Calculated properties

According to DFT-r2SCAN, Ni7Ti3P4 (C2/m) has a mean ε2 over 800–2500 nm (interband only, no Drude term) of 35.
According to DFT-r2SCAN, Sn4CuIrLa2 (Amm2) has a mean ε2 over 800–2500 nm (interband only, no Drude term) of 33.
At the DFT-r2SCAN level, AgSc2YC (P4/mmm) shows a mean ε2 over 800–2500 nm (interband only, no Drude term) of 15.
At the DFT-r2SCAN level, Sn2Al3IrY3 (P-62m) shows a mean ε2 over 800–2500 nm (interband only, no Drude term) of 11.
At the DFT-r2SCAN level, AuRhSb4 (P2_1/c) shows a mean ε2 over 800–2500 nm (interband only, no Drude term) of 30.
According to DFT-r2SCAN, MgPd5Se (P4/mmm) has a mean ε2 over 800–2500 nm (interband only, no Drude term) of 45.
According to DFT-r2SCAN, Rh2Ba2Ge (C2/c) has a mean ε2 over 800–2500 nm (interband only, no Drude term) of 25.
At the DFT-r2SCAN level, Ag2CuPt (P4mm) shows a mean ε2 over 800–2500 nm (interband only, no Drude term) of 24.
At the DFT-r2SCAN level, AlZnMn4C2 (P-6m2) shows a mean ε2 over 800–2500 nm (interband only, no Drude term) of 42.
According to DFT-r2SCAN, ordered SrIn1.5Ga0.5 (Cm) has a mean ε2 over 800–2500 nm (interband only, no Drude term) of 28.
According to DFT-r2SCAN, α-Pd3Mg (I4/mmm) has a mean ε2 over 800–2500 nm (interband only, no Drude term) of 42.
According to DFT-r2SCAN, BaLaPd2Sn4 (Amm2) has a mean ε2 over 800–2500 nm (interband only, no Drude term) of 22.
At the DFT-r2SCAN level, Al2Zn3Au8 (Cmmm) shows a mean ε2 over 800–2500 nm (interband only, no Drude term) of 45.
According to DFT-r2SCAN, Rh3NdSi2 (P6/mmm) has a mean ε2 over 800–2500 nm (interband only, no Drude term) of 28.
At the r2SCAN+rVV10 level, PtTeCl (P4_2/mmc) shows a mean ε2 over 800–2500 nm (interband only, no Drude term) of 2.8.
According to DFT-r2SCAN, Ga2Pt2ZrCa (P-3m1) has a mean ε2 over 800–2500 nm (interband only, no Drude term) of 20.
At the DFT-r2SCAN level, NiSr2P2 (C2/m) shows a mean ε2 over 800–2500 nm (interband only, no Drude term) of 9.3.
At the DFT-r2SCAN level, Ir4SrSi3 (P4/mmm) shows a mean ε2 over 800–2500 nm (interband only, no Drude term) of 30.
According to DFT-r2SCAN, HfVP (Pnma) has a mean ε2 over 800–2500 nm (interband only, no Drude term) of 40.
At the DFT-r2SCAN level, Pt2Y3Ge3 (Cmcm) shows a mean ε2 over 800–2500 nm (interband only, no Drude term) of 24.
At the DFT-r2SCAN level, Nb4InC2As (P-6m2) shows a mean ε2 over 800–2500 nm (interband only, no Drude term) of 29.
According to DFT-r2SCAN, SmCo2P2 (I4/mmm) has a mean ε2 over 800–2500 nm (interband only, no Drude term) of 21.
According to DFT-r2SCAN, PtSr (Cmcm) has a mean ε2 over 800–2500 nm (interband only, no Drude term) of 20.
According to DFT-r2SCAN, Sn4Rh (Ccce) has a mean ε2 over 800–2500 nm (interband only, no Drude term) of 45.